Relaxed structures from a DFT study of O on C's site at the C core of the 30° Shockley partial in SiC (F-43m)

They can include metastable forms and reference structures, such as a clean host or a free molecule. Learned potentials proposed many of the starting structures, and made any amorphous part.

The defect in the dipole's cell (C287OSi288), relaxed in r2SCAN:
576
Lattice="16.4965 -15.1155 0.7512 15.6266 15.1155 -0.6638 0 0 12.3218" pbc="T T T"
C 9.604 7.229 -0.259
Si 9.599 5.322 -0.218
Si 20.34 5.343 -0.169
C 20.321 7.22 -0.179
Si 11.402 7.853 -0.18
Si 22.091 7.853 -0.237
C 11.421 9.749 -0.165
C 11.465 2.192 -0.068
Si 13.253 2.826 -0.063
Si 18.615 2.829 -0.074
C 13.218 4.71 -0.128
C 18.571 4.711 -0.122
Si 14.999 5.334 -0.114
C 14.983 7.22 -0.13
Si 16.762 7.843 -0.131
C 16.763 9.726 -0.112
Si 18.537 10.344 -0.137
Si 13.218 10.37 -0.109
C 18.548 12.221 -0.096
Si 16.932 0.311 0.042
C 16.851 2.196 -0.043
C 13.267 12.262 -0.044
Si 15.066 12.896 -0.03
Si 15.261 -2.204 0.147
C 15.169 -0.319 0.066
Si 11.645 0.308 0.069
C 13.496 -2.833 0.176
Si 9.976 -2.241 0.24
Si 20.632 -2.188 0.187
C 9.944 -0.343 0.151
C 22.519 -5.337 0.329
C 24.321 -2.76 0.337
C 6.461 -5.399 0.439
Si 8.25 -4.82 0.358
Si 24.314 -4.682 0.395
C 8.267 -2.999 0.351
Si 4.681 -2.29 0.495
C 4.675 -0.423 0.553
Si 26.149 -2.172 0.651
Si 3.009 0.289 0.686
C 31.683 -0.322 0.828
C 3.147 2.188 0.827
Si 4.918 2.741 0.806
C 26.304 -0.284 0.949
Si 29.929 0.318 0.886
Si 26.525 2.895 1.131
C 5.107 4.622 1.087
C 7.33 -0.512 1.231
C 26.546 4.766 1.162
Si 6.915 5.302 1.222
C 24.753 2.347 1.253
Si 22.995 5.386 1.281
C 22.983 7.253 1.287
Si 8.709 7.873 1.257
C 8.671 2.171 1.438
Si 10.511 2.819 1.442
Si 21.271 2.844 1.401
C 10.52 4.709 1.351
C 15.901 4.709 1.433
C 21.236 4.726 1.362
Si 12.311 5.335 1.396
Si 17.676 5.336 1.418
C 12.305 7.228 1.373
C 17.656 7.219 1.404
Si 19.431 7.844 1.372
Si 14.092 7.851 1.407
C 14.106 9.742 1.43
C 19.426 9.723 1.386
Si 15.891 10.367 1.439
C 23.087 -0.31 1.492
C 14.174 2.196 1.491
C 19.515 2.204 1.47
Si 15.947 2.825 1.484
C 15.934 12.258 1.496
Si 17.722 12.888 1.478
C 12.514 -0.321 1.638
C 17.843 -0.318 1.593
Si 8.945 0.291 1.609
Si 14.271 0.311 1.598
Si 19.599 0.32 1.557
Si 24.728 0.528 1.59
C 14.405 -12.902 1.684
Si 16.189 -12.274 1.66
C 16.234 -10.384 1.724
Si 18.021 -9.758 1.738
Si 16.219 -4.719 1.744
C 16.17 -2.833 1.697
Si 12.602 -2.206 1.716
Si 17.941 -2.203 1.693
Si 12.692 -9.736 1.773
C 12.691 -7.855 1.793
C 18.034 -7.867 1.766
Si 14.465 -7.23 1.764
Si 19.823 -7.246 1.812
C 19.812 -5.352 1.79
C 14.444 -5.346 1.756
Si 10.883 -4.731 1.816
Si 21.598 -4.712 1.839
C 10.846 -2.847 1.787
C 21.556 -2.823 1.771
Si 7.349 -2.318 1.825
Si 23.334 -2.158 1.789
C 23.411 -7.895 1.936
Si 9.135 -7.249 1.89
C 9.122 -5.38 1.902
C 25.218 -5.329 1.972
Si 5.572 -4.775 1.993
C 5.578 -2.904 2.007
Si 5.695 0.131 1.97
O 5.554 1.787 2.005
Si 27.026 -4.724 2.115
C 27.066 -2.831 2.186
Si 28.884 -2.214 2.256
C 2.198 -0.33 2.252
Si 0.45 0.314 2.31
C 29.032 -0.32 2.406
Si 27.299 0.326 2.498
C 27.382 2.227 2.64
Si 25.662 5.386 2.725
Si 23.891 2.947 2.822
C 7.858 4.746 2.804
C 23.877 4.799 2.81
C 9.626 7.257 2.825
Si 22.094 7.864 2.843
C 22.164 2.224 2.941
Si 20.342 5.347 2.91
Si 9.63 5.356 2.864
C 20.323 7.227 2.902
Si 11.414 7.87 2.901
Si 16.77 7.851 2.95
C 11.428 9.763 2.917
Si 18.56 10.365 2.945
Si 22.223 0.332 3.043
C 11.475 2.191 3
C 16.854 2.198 3.034
Si 13.261 2.823 3.009
Si 18.617 2.831 3.004
Si 7.809 2.85 3.041
C 13.221 4.711 2.952
C 18.574 4.714 2.957
Si 15.003 5.337 2.966
C 14.989 7.226 2.951
C 16.779 9.741 2.969
Si 13.221 10.378 2.972
C 13.264 12.269 3.039
C 18.607 12.259 2.989
C 15.187 -0.319 3.141
C 20.485 -0.309 3.125
Si 16.942 0.312 3.119
Si 15.061 12.901 3.051
C 17.079 -12.906 3.19
Si 13.533 -12.264 3.244
Si 18.888 -12.281 3.192
Si 15.268 -2.204 3.225
C 9.77 -0.335 3.235
Si 11.571 0.309 3.152
C 13.57 -10.374 3.296
C 18.916 -10.389 3.276
Si 15.35 -9.748 3.274
C 15.356 -7.86 3.299
Si 11.802 -7.233 3.346
Si 17.137 -7.235 3.303
C 11.783 -5.354 3.34
C 17.12 -5.347 3.293
Si 13.55 -4.72 3.297
Si 18.902 -4.721 3.311
C 13.506 -2.837 3.253
C 18.853 -2.833 3.257
Si 9.934 -2.213 3.319
Si 20.628 -2.193 3.271
Si 20.716 -9.785 3.354
C 10.032 -7.865 3.403
C 20.73 -7.878 3.362
Si 22.521 -7.235 3.446
C 22.523 -5.326 3.407
Si 8.215 -4.738 3.444
C 8.171 -2.819 3.441
C 24.331 -2.746 3.413
C 6.453 -5.377 3.521
Si 24.32 -4.673 3.474
Si 4.775 -2.251 3.602
Si 26.18 -2.182 3.729
C 4.982 -0.347 3.666
Si 3.186 0.324 3.772
C 31.661 -0.32 3.912
C 3.397 2.22 3.935
C 26.422 -0.314 4.041
Si 29.913 0.321 3.975
Si 24.775 0.528 3.954
Si 5.354 2.888 4.084
Si 26.539 2.903 4.215
C 5.146 4.761 4.157
C 26.552 4.772 4.244
C 24.783 2.343 4.338
Si 6.936 5.377 4.295
Si 8.722 7.896 4.335
C 10.535 4.71 4.436
C 21.234 4.728 4.442
Si 22.993 5.389 4.368
C 22.982 7.256 4.367
C 8.832 2.148 4.534
C 19.511 2.205 4.55
Si 10.589 2.812 4.529
Si 21.267 2.846 4.484
C 15.905 4.712 4.514
Si 12.321 5.341 4.479
Si 17.679 5.339 4.498
C 12.311 7.233 4.454
C 17.658 7.223 4.485
Si 19.432 7.847 4.454
Si 14.097 7.856 4.488
C 14.111 9.747 4.508
C 19.429 9.727 4.472
Si 15.897 10.373 4.518
Si 17.73 12.903 4.546
C 23.198 -0.271 4.598
Si 19.587 0.321 4.646
C 14.182 2.198 4.568
Si 15.953 2.826 4.563
C 15.942 12.264 4.569
Si 16.195 -12.269 4.737
C 12.526 -0.323 4.683
C 17.835 -0.317 4.677
Si 14.279 0.312 4.658
C 14.405 -12.899 4.763
C 16.236 -10.378 4.803
Si 18.025 -9.752 4.816
C 18.036 -7.861 4.845
Si 14.466 -7.228 4.845
C 14.444 -5.344 4.838
Si 16.219 -4.718 4.825
C 10.85 -2.853 4.84
C 16.169 -2.832 4.78
Si 12.604 -2.208 4.782
Si 17.938 -2.202 4.775
Si 12.695 -9.731 4.854
C 12.692 -7.851 4.875
Si 19.827 -7.238 4.888
C 9.123 -5.382 4.947
C 19.817 -5.343 4.868
Si 10.886 -4.734 4.882
Si 21.605 -4.7 4.919
C 21.574 -2.806 4.851
Si 23.364 -2.137 4.877
Si 8.946 0.273 4.855
C 23.43 -7.846 5.021
Si 9.135 -7.25 4.951
C 25.225 -5.313 5.054
Si 5.574 -4.771 5.088
C 5.58 -2.902 5.132
Si 7.34 -2.296 5.093
Si 27.03 -4.716 5.2
C 27.064 -2.826 5.28
Si 28.88 -2.204 5.344
C 2.221 -0.312 5.284
Si 5.744 0.299 5.349
Si 0.466 0.322 5.357
C 29.009 -0.311 5.506
Si 27.253 0.34 5.597
C 7.354 -0.491 5.678
C 6.008 2.168 5.684
C 27.382 2.233 5.724
Si 25.657 5.389 5.804
Si 23.896 2.906 5.89
C 7.823 4.686 5.878
C 23.881 4.778 5.884
Si 9.618 5.334 5.945
C 9.615 7.241 5.903
Si 22.093 7.857 5.924
C 22.16 2.226 6.016
Si 7.841 2.764 5.959
C 13.231 4.716 6.035
C 18.573 4.714 6.039
Si 15.009 5.341 6.048
Si 20.341 5.345 5.991
C 14.99 7.227 6.032
C 20.322 7.224 5.982
Si 11.41 7.862 5.981
Si 16.769 7.852 6.031
C 16.773 9.738 6.05
C 11.427 9.756 5.996
Si 18.549 10.362 6.025
Si 22.257 0.345 6.105
C 11.527 2.193 6.091
C 16.853 2.198 6.117
Si 13.287 2.83 6.097
Si 18.617 2.83 6.086
Si 13.223 10.376 6.051
C 18.57 12.248 6.07
C 13.271 12.267 6.115
Si 15.071 12.902 6.127
C 17.102 -12.899 6.245
Si 18.926 -12.27 6.241
C 15.171 -0.317 6.225
C 20.501 -0.302 6.188
Si 11.675 0.306 6.227
Si 16.934 0.312 6.202
Si 13.533 -12.263 6.324
C 18.927 -10.378 6.347
C 13.497 -2.832 6.335
C 18.857 -2.829 6.336
Si 15.262 -2.202 6.307
Si 20.632 -2.185 6.347
C 9.983 -0.36 6.302
C 13.571 -10.373 6.376
Si 20.719 -9.753 6.427
Si 15.351 -9.747 6.352
C 15.357 -7.858 6.379
C 20.729 -7.856 6.447
Si 11.797 -7.228 6.426
Si 17.139 -7.233 6.382
C 11.775 -5.347 6.422
C 17.122 -5.345 6.372
Si 13.545 -4.717 6.377
Si 18.904 -4.717 6.391
Si 9.989 -2.249 6.398
C 10.023 -7.852 6.483
Si 22.52 -7.222 6.529
C 22.521 -5.319 6.492
Si 8.253 -4.816 6.52
C 8.274 -2.995 6.515
C 24.323 -2.753 6.499
C 6.464 -5.394 6.601
Si 24.318 -4.672 6.557
Si 4.707 -2.236 6.687
Si 26.151 -2.168 6.812
C 4.74 -0.339 6.785
Si 3.055 0.322 6.875
C 31.69 -0.317 6.98
Si 29.934 0.321 7.041
C 26.304 -0.281 7.108
C 3.251 2.213 7.054
Si 5.067 2.823 7.149
C 5.105 4.718 7.231
Si 26.524 2.896 7.288
C 26.546 4.768 7.322
C 7.373 -0.499 7.414
C 24.752 2.349 7.412
Si 6.91 5.327 7.372
Si 22.995 5.385 7.441
C 22.985 7.252 7.447
Si 8.711 7.879 7.415
C 8.807 2.148 7.544
C 10.532 4.707 7.513
C 21.236 4.727 7.523
C 12.307 7.23 7.535
Si 19.433 7.847 7.533
C 19.43 9.728 7.548
C 19.514 2.205 7.631
Si 10.582 2.814 7.586
Si 15.955 2.826 7.649
Si 21.271 2.845 7.562
C 15.906 4.712 7.596
Si 12.319 5.338 7.557
Si 17.679 5.339 7.58
C 17.658 7.223 7.566
Si 14.094 7.854 7.569
C 14.106 9.744 7.591
Si 15.892 10.369 7.6
Si 17.718 12.892 7.636
C 23.087 -0.307 7.653
Si 19.598 0.321 7.719
Si 24.727 0.53 7.749
C 14.188 2.198 7.659
C 15.932 12.26 7.655
C 14.413 -12.899 7.835
Si 16.202 -12.269 7.805
C 12.526 -0.322 7.803
C 17.842 -0.317 7.755
Si 9.004 0.27 7.756
Si 14.281 0.312 7.762
C 16.238 -10.379 7.878
Si 18.026 -9.753 7.891
Si 12.691 -9.733 7.931
C 18.035 -7.861 7.925
Si 14.465 -7.228 7.923
C 14.444 -5.343 7.916
Si 16.219 -4.717 7.904
C 10.853 -2.851 7.949
C 16.17 -2.832 7.859
C 21.556 -2.817 7.933
Si 12.608 -2.207 7.879
Si 17.941 -2.202 7.854
C 12.69 -7.853 7.953
Si 19.821 -7.231 7.969
C 19.811 -5.341 7.952
Si 10.887 -4.733 7.977
Si 21.598 -4.705 8.001
Si 7.358 -2.304 7.992
Si 23.334 -2.155 7.951
C 23.418 -7.877 8.096
Si 9.136 -7.249 8.05
C 9.124 -5.381 8.063
C 25.221 -5.325 8.133
Si 5.576 -4.769 8.155
C 5.589 -2.898 8.176
Si 5.796 0.274 8.247
Si 27.027 -4.722 8.275
C 27.066 -2.829 8.346
Si 28.884 -2.213 8.414
C 2.187 -0.328 8.405
Si 0.44 0.316 8.464
C 29.03 -0.319 8.56
Si 27.297 0.327 8.655
C 5.992 2.151 8.665
C 27.379 2.227 8.795
Si 25.662 5.386 8.886
Si 7.816 2.746 8.987
Si 23.891 2.947 8.982
C 7.814 4.665 8.951
C 23.878 4.799 8.97
Si 9.608 5.323 9.023
C 9.608 7.231 8.982
Si 22.095 7.86 9.002
C 22.164 2.225 9.102
C 13.219 4.708 9.115
C 18.574 4.714 9.119
Si 15.002 5.335 9.128
Si 20.343 5.346 9.071
C 14.986 7.223 9.112
C 20.324 7.226 9.062
Si 16.767 7.849 9.111
Si 11.403 7.856 9.061
C 16.774 9.737 9.129
C 11.419 9.753 9.077
Si 13.214 10.372 9.132
Si 18.555 10.36 9.105
C 18.595 12.25 9.147
Si 22.223 0.333 9.204
C 11.484 2.186 9.167
C 16.855 2.198 9.2
Si 13.266 2.821 9.177
Si 18.618 2.83 9.168
C 13.255 12.264 9.199
Si 15.051 12.896 9.209
C 17.057 -12.903 9.34
Si 18.851 -12.274 9.343
C 15.188 -0.319 9.307
C 20.485 -0.308 9.287
Si 11.582 0.305 9.318
Si 16.943 0.312 9.284
Si 13.529 -12.263 9.395
C 18.906 -10.382 9.435
Si 15.349 -9.746 9.429
C 13.507 -2.836 9.418
C 18.853 -2.832 9.421
Si 15.269 -2.204 9.389
Si 20.628 -2.192 9.434
C 9.787 -0.342 9.398
C 13.569 -10.373 9.453
Si 20.701 -9.758 9.503
C 15.355 -7.858 9.459
C 20.722 -7.862 9.525
Si 11.802 -7.233 9.507
Si 17.137 -7.232 9.462
C 11.784 -5.354 9.504
C 17.12 -5.345 9.454
Si 13.55 -4.72 9.459
Si 18.902 -4.719 9.475
Si 9.94 -2.218 9.482
C 10.032 -7.866 9.564
Si 22.517 -7.235 9.606
C 22.522 -5.326 9.569
Si 8.217 -4.741 9.604
Si 24.318 -4.675 9.635
C 8.177 -2.823 9.604
C 24.331 -2.747 9.575
C 6.456 -5.384 9.678
Si 4.761 -2.257 9.756
C 4.934 -0.364 9.831
Si 26.18 -2.183 9.89
Si 3.133 0.296 9.933
C 31.645 -0.324 10.064
Si 29.9 0.319 10.131
Si 24.775 0.527 10.114
C 3.244 2.193 10.114
C 26.422 -0.315 10.201
Si 5.059 2.806 10.17
C 5.1 4.704 10.294
Si 26.54 2.902 10.375
C 26.553 4.771 10.404
Si 6.903 5.317 10.446
C 24.783 2.342 10.499
Si 22.993 5.388 10.529
C 22.983 7.254 10.528
Si 8.707 7.873 10.494
C 8.739 2.127 10.634
Si 21.268 2.845 10.646
C 10.513 4.694 10.594
C 21.234 4.727 10.604
Si 12.307 5.329 10.638
C 12.299 7.222 10.614
C 17.655 7.217 10.646
Si 14.088 7.848 10.649
Si 19.429 7.84 10.613
C 19.424 9.718 10.631
C 14.173 2.196 10.737
C 19.512 2.205 10.712
Si 10.541 2.797 10.671
Si 15.947 2.824 10.728
C 15.901 4.708 10.676
Si 17.676 5.335 10.659
C 14.101 9.738 10.669
Si 15.887 10.363 10.678
C 15.925 12.253 10.728
Si 17.708 12.882 10.703
C 17.835 -0.318 10.84
C 23.198 -0.272 10.759
Si 14.275 0.31 10.825
Si 19.587 0.32 10.809
C 14.384 -12.901 10.917
Si 16.162 -12.269 10.886
C 16.169 -2.833 10.943
Si 12.603 -2.208 10.948
Si 17.938 -2.203 10.938
C 12.52 -0.322 10.855
C 16.226 -10.378 10.96
Si 12.696 -9.733 11.014
Si 18.013 -9.748 10.973
C 12.692 -7.853 11.037
C 18.031 -7.86 11.006
Si 14.466 -7.229 11.007
C 14.445 -5.345 11
C 19.816 -5.346 11.034
Si 10.885 -4.733 11.046
Si 16.219 -4.718 10.988
C 10.848 -2.85 11.008
C 21.573 -2.809 11.013
Si 23.364 -2.14 11.038
Si 8.918 0.262 11.003
Si 9.136 -7.251 11.112
Si 19.823 -7.242 11.053
C 9.124 -5.384 11.109
Si 21.605 -4.705 11.081
C 23.415 -7.887 11.173
C 25.217 -5.33 11.214
Si 5.572 -4.788 11.241
Si 7.33 -2.311 11.248
C 5.574 -2.928 11.277
Si 27.022 -4.726 11.361
C 27.06 -2.833 11.441
C 2.171 -0.338 11.437
Si 28.876 -2.209 11.505
Si 0.429 0.311 11.515
Si 5.701 0.26 11.468
C 29.006 -0.314 11.669
C 5.925 2.155 11.696
C 7.324 -0.503 11.823
Si 27.251 0.337 11.759
C 27.379 2.231 11.886
C 7.798 4.669 12.03
C 23.882 4.777 12.046
Si 25.657 5.388 11.966
Si 7.761 2.759 12.084
Si 23.897 2.905 12.051
C 22.161 2.225 12.177
C 20.502 -0.304 12.349
Si 22.257 0.343 12.267
C 17.027 -12.908 12.401
Si 18.804 -12.279 12.392
Si 13.529 -12.266 12.488
C 13.569 -10.376 12.539
C 18.899 -10.39 12.506
Si 15.348 -9.75 12.516
C 15.356 -7.861 12.542
Si 17.137 -7.235 12.545
C 17.122 -5.347 12.535
Si 13.545 -4.718 12.54
C 18.857 -2.832 12.498
Si 20.703 -9.793 12.584
C 10.023 -7.853 12.645
C 20.726 -7.889 12.612
Si 11.797 -7.229 12.588
C 11.774 -5.348 12.584
Si 18.903 -4.72 12.555
Si 22.517 -7.248 12.688
